crystal  space group  case  functional  result
InAlPSb  Pmm2, no. 25  pressure: 0.5 GPa  DFT (PBEsol)  calculated band gap 0.00 eV
InGa2PAs2  P3m1  -  DFT (r2SCAN)  volume 23.8 Å³/atom
VSnSe$_4$  P3m1, no. 156  ε$_{biax}$ = -3% in the (0001) plane  PBE+D3(BJ)  density of states within about 0.2 eV of the Fermi level 0.351 states/eV per atom; spin polarisation near the Fermi level 60.58 %; largest spin moment on one atom 1.202 μB; energy relative to the unstrained cell 15.55 meV/atom; mean in-plane stress, positive in tension -3.842 GPa
CrFeCo$_4$Ge$_2$  R$\bar{3}$m, no. 166  -  DFT (PBEsol)  volume 11.3 Å³/atom
hexagonal La2O3  P-3m1  -2.4% biaxial strain in the (0001) plane  PBE+D3(BJ)  lowest optical phonon at the zone centre (negative if imaginary) 101.0 cm⁻¹
ScIn$_2$N$_3$  P3m1, no. 156  -  DFT (PBEsol)  formation energy -0.58 eV/atom
Ruddlesden–Popper Sr$_3$Co$_2$O$_5$Cl$_2$  -  -  PBE+D3(BJ)  density of states within about 0.4 eV of the Fermi level 0.576 states/eV per atom; spin polarisation near the Fermi level -67.32 %
Mn$_2$NiAu  P4/mmm, no. 123  -  rSCAN  calculated band gap 0.00 eV